{"compound": "O-deficient site (V_O) with added H close to the a-ZrO2/a-Al2O3 interface", "system": "d_int = 5.4 Å (in a-ZrO2, from interface #1)", "method": "TASK", "remark": "one site in one model; the glass itself may hold the carrier; includes a wider rearrangement of the stack; its depth differs with its charge; the same calculation in HSE06 missed its lab check", "Fermi level above the amorphous ZrO2 VBM at which charge states +1 and -1 have equal formation energy [eV]": 3.96}